harmonic transition-state theory on RPBE//rev-vdW-DF2 run on surface decomposition of SiH2Br2* to SiHBr2* + H* on the Si termination of Mo5Si3(110) (remark: it probably has a faster way to split; no saddle was found on the path) finished: log10 of the forward rate constant in s⁻¹ at 200 °C = 12.9, log10 of the forward rate constant in s⁻¹ at 300 °C = 13.0, log10 of the forward rate constant in s⁻¹ at 400 °C = 13.0, log10 of the site-normalized backward rate constant in s⁻¹ at unit coverages, 300 °C = 6.3, log10 of the reactive uptake coefficient per gas-surface collision at T = 300 °C = -0.2
harmonic transition-state theory on rev-vdW-DF2 run on dissociation of adsorbed cyclo[CCCH2CH2CCHCH2CH2] into cyclo[CCCH2CH2CCCH2CH2]* and H* on Ir(100) (remark: this method missed its lab check on barriers) finished: log10 of the forward rate constant in s⁻¹ at 200 °C = 12.9, log10 of the forward rate constant in s⁻¹ at 300 °C = 12.9, log10 of the forward rate constant in s⁻¹ at 400 °C = 12.9, log10 of the site-normalized backward rate constant in s⁻¹ at unit coverages, 300 °C = 6.9
harmonic transition-state theory on r2SCAN+rVV10//rev-vdW-DF2 run on dissociation of adsorbed Si(CH3)2 into adsorbed SiCH3 and CH3 on Al/Cu-terminated η2-CuAl(001) (axis setting b < c < a) (remark: the same calculation in rev-vdW-DF2 missed its lab check on barriers) finished: log10 of the forward rate constant in s⁻¹ at 200 °C = 5.7, log10 of the forward rate constant in s⁻¹ at 300 °C = 6.9, log10 of the forward rate constant in s⁻¹ at 400 °C = 7.8, log10 of the site-normalized backward rate constant in s⁻¹ at unit coverages, 300 °C = 2.5
harmonic transition-state theory on rev-vdW-DF2 run on reaction ZrCp2Cl2* + H* → ZrCp2Cl* + HCl* on Si-terminated ZrSi2(021) (axes c < a < b) (remark: this method missed its lab check on barriers; a lower path, on which other bonds change too, may exist; the barrier may be far too high, as the path may not begin at the reactant's lowest pose) finished: log10 of the forward rate coefficient in s⁻¹ per surface site at 200 °C, for unit coverages of the reactants = -6.7, log10 of the forward rate coefficient in s⁻¹ per surface site at 300 °C, for unit coverages of the reactants = -3.2, log10 of the forward rate coefficient in s⁻¹ per surface site at 400 °C, for unit coverages of the reactants = -0.8, log10 of the site-normalized backward rate constant in s⁻¹ at unit coverages, 300 °C = 10.1